Calculated properties

r2SCAN run on Ca₄AuAl (P2₁/m, monoclinic) finished: D(EF) = 0.68 per eV per atom
r2SCAN run on Nb₆AlSn (Amm2, orthorhombic) finished: D(EF) = 0.52 per eV per atom